DFT results

According to r2SCAN+rVV10, MgSb (Pnma, orthorhombic) has a number of 5s electrons per antimony atom in filled states of 1.8, an occupied Sb 5s band centre relative to E_F of -9.26 eV, a number of 5p electrons per antimony atom in filled states of 4.3 and an occupied Sb 5p band centre relative to E_F of -2.51 eV.
According to r2SCAN+rVV10, Na2Pa2Te6Th (C2/m, monoclinic) has a number of 5s electrons per tellurium atom in filled states of 1.7, an occupied Te 5s band centre relative to E_F of -11.55 eV, a number of 5p electrons per tellurium atom in filled states of 4.5 and an occupied Te 5p band centre relative to E_F of -3.18 eV.